Calculated properties

ωB97M-V//ωB97X-D3(BJ) predicts that gaseous TaCl4(OSiH3) (name: tetrachloro(siloxo)tantalum) has a Cl 3p character of the vertically ionized orbital of 99 % and a hole-orbital RMS radius (vertical ionisation) of 2.4 Å. ωB97M-V//ωB97X-D3(BJ) gives gaseous RhF2Cl (name: chlorodifluororhodium) a Cl 3p character of the vertically ionized orbital of 62 %, a Rh 4d character of the vertically ionized orbital of 37 % and a hole-orbital RMS radius (vertical ionisation) of 1.5 Å. ωB97M-V//ωB97X-D3(BJ) gives gaseous NiCl2(NHMe2) (name: dichloro(dimethylamine)nickel) (remark: spin-contaminated) a Cl 3p character of the vertically ionized orbital of 38 %, a N 2p character of the vertically ionized orbital of 28 %, a Ni 3d character of the vertically ionized orbital of 20 %, a H 1s character of the vertically ionized orbital of 5 % and a hole-orbital RMS radius (vertical ionisation) of 2.1 Å. ωB97M-V//ωB97X-D3(BJ) predicts that gaseous POCl2 (name: dichlorooxophosphorus) has a Cl 3p character of the vertically ionized orbital of 31 %, a P 3p character of the vertically ionized orbital of 23 %, an O 2p character of the vertically ionized orbital of 23 %, a P 3s character of the vertically ionized orbital of 19 %, a fraction of the vertically ionized orbital outside the occupied free-atom shells of 5 % and a hole-orbital RMS radius (vertical ionisation) of 1.8 Å. ωB97M-V//ωB97X-D3(BJ) predicts that gaseous ZrFCl3 (name: trichlorofluorozirconium) has a Cl 3p character of the vertically ionized orbital of 100 % and a hole-orbital RMS radius (vertical ionisation) of 2.4 Å. ωB97M-V//ωB97X-D3(BJ) predicts that gaseous AgCl(NH3) (name: amminechlorosilver) has a Cl 3p character of the vertically ionized orbital of 89 %, an Ag 4d character of the vertically ionized orbital of 10 % and a hole-orbital RMS radius (vertical ionisation) of 1.4 Å. ωB97M-V//ωB97X-D3(BJ) gives gaseous ZrCl3(O2CH) (name: trichloro(formato)zirconium) a Cl 3p character of the vertically ionized orbital of 99 % and a hole-orbital RMS radius (vertical ionisation) of 2.2 Å. ωB97M-V//ωB97X-D3(BJ) predicts that gaseous AlCl3(thf) (name: trichloro(tetrahydrofuran)aluminium) has a Cl 3p character of the vertically ionized orbital of 100 % and a hole-orbital RMS radius (vertical ionisation) of 2.3 Å. ωB97M-V//ωB97X-D3(BJ) gives gaseous ScFCl2 (name: dichlorofluoroscandium) a Cl 3p character of the vertically ionized orbital of 97 % and a hole-orbital RMS radius (vertical ionisation) of 2.3 Å. ωB97M-V//ωB97X-D3(BJ) predicts that gaseous BCl3(NCMe) (name: (acetonitrile)trichloroboron) has a Cl 3p character of the vertically ionized orbital of 100 % and a hole-orbital RMS radius (vertical ionisation) of 2.1 Å. ωB97M-V//ωB97X-D3(BJ) predicts that gaseous MoCl5(NCO) (name: pentachloro(isocyanato)molybdenum) has a Cl 3p character of the vertically ionized orbital of 93 %, a N 2p character of the vertically ionized orbital of 5 % and a hole-orbital RMS radius (vertical ionisation) of 2.0 Å. ωB97M-V//ωB97X-D3(BJ) gives gaseous ZnCl(O2CH) (name: chloro(formato)zinc) a Cl 3p character of the vertically ionized orbital of 65 %, an O 2p character of the vertically ionized orbital of 29 %, a Zn 3d character of the vertically ionized orbital of 5 % and a hole-orbital RMS radius (vertical ionisation) of 2.1 Å.